Simulation summary

crystal	case	theory	remark	O 1s XPS binding energy referred to the vacuum level of the surface before adsorption and calibrated to a single measured peak [eV]	oxygen 1s core-electron binding energy shift (ΔCEBE) from the same level in the substrate [eV]	O 1s core-level shift excluding final-state screening, relative to the same line of the substrate [eV]	final-state (screening) contribution to the O 1s binding energy shift from the substrate line [eV]
hydroxyl-covered (0001) face of alpha-Al$_{2}$O$_{3}$ bearing 15.3 bridged OH groups per square nanometre	surface O atom (bonded to H and 2 Al, and to Hf of the adsorbate; donating 2 H bonds to O; 0.2 Å above the adsorbate-free surface's top heavy atom) beside intact adsorbed Hf(OEt)4, surface concentration Γ = 0.73 nm⁻²	r²SCAN ΔSCF on r²SCAN+rVV10 geometries	its lab check passed, but had no case like this	536.08	1.84	1.55	0.29